Calculated properties

[DFT (r2SCAN)] Rh self-diffusion along the coincidence interface of Rh(111) with N-terminated wurtzite AlN(000-1), 4:3 lattice match, 30° rotation, strains of -0.1% and -0.1% in AlN (remark: this method missed its lab check; an idealized interface): vacancy formation energy of Rh = 0.47 eV